Calculations on the sodium calcium aluminum fluoride NaCaAlF6 (P321) (anion: F) with r2SCAN meta-GGA yield an energy of hydrolysis to HF of 0.40 eV per H₂O.
Calculations on KZn(CO3)F (P-6c2) (anion: F) with r²SCAN+rVV10 yield an energy of hydrolysis to HF of 0.36 eV per H₂O.
Calculations on GaBF4 (I-42m) (anion: F) with r2SCAN meta-GGA yield an energy of hydrolysis to HF of -0.63 eV per H₂O.